Calculated properties

At the r2SCAN level, Ca2Ni15Zn2 in R-3m shows a Ca 3d partial density of states at the Fermi level per eV per Ca atom of 0.16, a Ni 3d partial density of states at the Fermi level per eV per Ni atom of 1.09 and a Zn 3d partial density of states at the Fermi level per eV per Zn atom of 0.013.

At the r2SCAN level, LiMgPd4Sn2 in R-3m shows a Pd 4d partial density of states at the Fermi level per eV per Pd atom of 0.25, a Sn 5s partial density of states at the Fermi level per eV per Sn atom of 0.081 and a Sn 5p partial density of states at the Fermi level per eV per Sn atom of 0.56.